Calculations on TiMnFe (Imma, no. 74) with r2SCAN yield a net magnetic moment μ of 1.06 μB/atom.
Calculations on K$_{4}$BiPu$_{3}$O$_{12}$ (I4/mmm, no. 139) with r2SCAN yield a volume of 15.8 Å3/atom.
Calculations on HfTi$_{2}$Ru (P4/mmm, no. 123) with r2SCAN yield a C$_{abs}$/V of a small sphere in water (400–700 nm) of 11 μm²/μm³ and a C$_{abs}$/V of a small sphere in water (700–1350 nm) of 4.5 μm²/μm³.
Calculations on Zn$_{3}$TeO$_{6}$ (R3, no. 146) with r2SCAN yield a rigidity modulus of 52.7 GPa, a tensile modulus of 143 GPa, a Poisson's ratio ν of 0.36, a ρ$_{calc}$ of 6.50 g cm⁻³, a bulk modulus (K) of 168 GPa and a universal anisotropy of 1.3.
With r2SCAN, we obtain for Ba2Pt4CuGa3 (P-4m2) an interband contribution to ε$_{2}$ at 3 eV of 9.6 and an interband contribution to ε$_{2}$ at 5 eV of 5.4.
Calculations on Cs2TlCa2Cl7 (I4/mmm) with r²SCAN+rVV10 yield a zz component of the Ca electric-field-gradient tensor in its principal axis system of -0.42 ×10²¹ V/m², an asymmetry parameter of the electric field gradient at Ca of 0.00, a magnitude of e²qQ/h at the Ca site of 0.414 MHz and a highest pure quadrupole resonance frequency of calcium of 0.089 MHz.
Calculations on Ba$_{2}$AuZn$_{4}$Ge$_{3}$ (P$\bar{4}$m2, no. 115) with r2SCAN yield a R(450 nm) of 53 %, a R(550 nm) of 53 %, a R(633 nm) of 50 % and a R(650 nm) of 49 %.
Calculations on ScMg2Ni9 (R-3m) with r2SCAN yield an E$_{form}$ of -0.22 eV/atom.